Cd2ZnBeSeTe3 (Cm); BLYP (remark: doubtful: it includes the strain energy of another functional's geometry); formation energy referenced to the Cm phases of BeZn3SeTe3 and BeCd3SeTe3: 7.331 meV atom⁻¹